Calculated properties

rhombohedral CdNa4As2 (R-3m, #166), (0001) plane strained biaxially by +2.4%, remaining dimensions unchanged
functional: GW (G₀W₀@r2SCAN)
calculated band-gap energy: 1.36 eV

orthorhombic Mn2Ba3O7 (Imm2, #44)
functional: DFT (PBEsol)
calculated band-gap energy: 0.00 eV

monoclinic NiLaBaSbO6 (Cm, #8), at a pressure of 4 GPa
functional: evGW0@r2SCAN
calculated band-gap energy: 4.63 eV

monoclinic C4H10F4PbS2 (P2_1/c, #14)
functional: vdW-DF3-opt1
calculated band-gap energy: 2.65 eV

C16H6S6 (C2/c), at 1.5 GPa
functional: r2SCAN+D3(BJ)
calculated band-gap energy: 1.40 eV

ceria (ceric oxide)
functional: SCAN0
calculated band-gap energy: 4.60 eV
experiment: band gap 3.2 eV (approximate value)

tetragonal Ni9MoAs2 (P4/mmm, #123), biaxially strained by +1.2% in the (110) plane
functional: DFT (PBEsol)
calculated band-gap energy: 0.00 eV

tetragonal Co5Ru4 (I4/mmm, #139)
functional: hybrid DFT (HSE06)
calculated band-gap energy: 0.00 eV

orthorhombic WMo3Mg4N8 (Imm2, #44)
functional: DFT (r2SCAN)
calculated band-gap energy: 0.79 eV

monoclinic HgCd4O5 (C2/m, #12), biaxially strained by +3.6% in the (001) plane
functional: OFR2
calculated band-gap energy: 0.00 eV

rhombohedral PtCaGe2 (R-3m, #166), using the BaPtGe2 cell parameters
functional: vdW-DF3-opt1
calculated band-gap energy: 0.00 eV

cubic CoBaNaH6 (F-43m, #216), under +1.12% shear between [110] and [001]
functional: hybrid DFT (HSE06)
calculated band-gap energy: 4.41 eV

CaIn2SiO6 (Cc), at 6 GPa
functional: hybrid DFT (HSE06)
calculated band-gap energy: 3.90 eV

hexagonal CrZr6Sb2 (P-62m, #189), ε_[1-100] = -1%, uniaxial
functional: PBEsol+DMFT
calculated band-gap energy: 0.00 eV

trigonal HfCe2O6 (P-3m1, #164)
functional: DFT (PBEsol)
calculated band-gap energy: 1.73 eV

sellaite (magnesium difluoride), (110) plane strained biaxially by +3%, remaining dimensions unchanged
functional: DFT (LDA)
calculated band-gap energy: 6.30 eV
experiment: unstrained MgF2 (P42/mnm): optical gap 11.8 eV (single crystal)